HSE06 ΔSCF on r²SCAN+rVV10 geometries run on α-quartz SiO2(0001) with 9.7 geminal silanols per nm², Si atom (in C3H9Si; bonded to 3 C, and to O of the surface) of the adsorbed product of the step O-H* + SiMe3(NMe2) → O-SiMe3* + HNMe2, coverage 0.70 per nm² (remark: not checked against measurements; the product may have lower forms) finished: Si 2p3/2 XPS chemical shift vs. Si bonded to N and 3 C in gas-phase DMATMS = 0.71 eV
PBEsol ΔSCF on r²SCAN+rVV10 geometries run on (2×2)-O/Ru(0001) (0.25 ML, hcp hollow), Si atom (in SiH; bonded to H, and to O and 2 Ru of the surface) of reacted SiH3 (split into SiH2 (on O and Ru) and H (on Ru)), at a coverage of 0.99/nm² (remark: not checked against measurements; other products may be lower) finished: Si 2p3/2 chemical shift from silicon bonded to 4 H in the free SiH₄ molecule, vacuum-referenced by adding the adsorbate-free surface's work function = -2.02 eV
r²SCAN ΔSCF on r²SCAN+rVV10 geometries run on clean (1̄11) face of HfO₂ in the monoclinic phase, Si atom (in SiH3; bonded to 3 H, and to O of the surface) of reacted SiH4 (split into SiH3 (on O) and H (on Hf)), at a coverage of 0.76/nm² (remark: not checked against measurements; other products may be lower) finished: XPS chemical shift of Si 2p3/2 vs. Si bonded to 4 H in SiH₄(g) = -1.26 eV, initial-state Si 2p3/2 chemical shift referenced to Si bonded to 4 H atoms in the free SiH₄ molecule = 0.21 eV, final-state term of ΔBE(Si 2p3/2) vs. gas-phase SiH₄ (reference Si bonded to 4 H) = -1.47 eV
r²SCAN ΔSCF on r²SCAN+rVV10 geometries run on a-Al₂O₃ functionalized with OH at 7.2 groups/nm², Si atom (bonded to C and 3 Cl, and to O of the surface) of intact adsorbed Si(nPr)Cl3, at a coverage of 0.90/nm² (remark: not checked against measurements; one small patch, and a learned potential made the glass; the surface is metastable, as it has a lower form; at best metastable, as a reacted form is lower; a bond of the surface opens) finished: core-level Si 2p3/2 binding-energy shift (relative to Si bonded to C and 3 Cl in gaseous Si(nPr)Cl3) = -0.91 eV, initial-state part of the Si 2p3/2 shift (relative to Si bonded to C and 3 Cl in gaseous Si(nPr)Cl3) = -0.05 eV, final-state (screening) part of the Si 2p3/2 shift (relative to Si bonded to C and 3 Cl in gaseous Si(nPr)Cl3) = -0.86 eV